DFT results

monoclinic HfO2 (No. 14), complex formed by an interstitial Cu atom and substitutional Ca on the Hf site, charge +2, spin 1/2, about C1 symmetry, nucleus: Hf with 7 O at 2.05 to 2.21 Å, 3.54 Å from the atom with the most spin, mean of 2 alike / hybrid DFT (HSE06) (remark: the isotropic part lacks core polarization) / ¹⁷⁷Hf Fermi contact hyperfine interaction -9.73 MHz / ¹⁷⁷Hf anisotropic hyperfine parameter b (A∥ = a + 2b) 0.47 MHz
θ-Al2O3 (C2/m), Hf on Al's site next to Mg on Al's site, charge +1, spin 1/2, on the Al site with 6 O at a mean 1.93 Å and the Al site with 6 O at a mean 1.93 Å, about C1 symmetry, nucleus: Hf with 6 O at 1.96 to 2.16 Å, part of the defect, 4.69 Å from the atom with the most spin / hybrid DFT (HSE06) (remark: HSE06, which gave the structure, may spread the hole too far; the isotropic part lacks core polarization) / ¹⁷⁷Hf Fermi contact hyperfine interaction -0.14 MHz / ¹⁷⁷Hf anisotropic hyperfine parameter b (A∥ = a + 2b) 0.03 MHz
HfZrO4 (No. 7), complex formed by substitutional N on the O site and substitutional F on the O site, polar orthorhombic phase, Hf and Zr in alternate (001) planes, charge +1, spin 1/2, on the O site with 1 Hf and 2 Zr at a mean 2.11 Å and the O site with 2 Hf and 1 Zr at a mean 2.11 Å, about C1 symmetry, nucleus: Hf with 1 N at 2.11 Å and 6 O at 2.12 to 2.23 Å, 2.11 Å from the atom with the most spin / hybrid DFT (HSE06) (remark: this charge is never the stable one; the isotropic part lacks core polarization) / ¹⁷⁷Hf Fermi contact hyperfine interaction -25.2 MHz / ¹⁷⁷Hf anisotropic hyperfine parameter b (A∥ = a + 2b) 0.66 MHz
hafnon (HfSiO4), substitutional Co on the Hf site, charge -3, spin 1, about C2v symmetry, nucleus: Hf with 8 O at 2.00 to 2.36 Å, 3.4 Å from the atom with the most spin, mean of 2 alike / hybrid DFT (HSE06) (remark: hardly checked against measurements for such a metal; the isotropic part lacks core polarization) / ¹⁷⁷Hf Fermi contact hyperfine interaction -0.91 MHz / ¹⁷⁷Hf anisotropic hyperfine parameter b (A∥ = a + 2b) 0.13 MHz
hexagonal La2O3, complex formed by a La vacancy defect and substitutional Hf on the La site, charge -3, spin 1/2, about C1 symmetry, nucleus: Hf with 5 O at 1.99 to 2.13 Å, part of the defect, 4.05 Å from the atom with the most spin / r2SCAN on HSE06 geometries (remark: not fully relaxed; probably depends on the cell's size; the isotropic part lacks core polarization) / ¹⁷⁷Hf Fermi contact hyperfine interaction 20.8 MHz / ¹⁷⁷Hf anisotropic hyperfine parameter b (A∥ = a + 2b) 0.19 MHz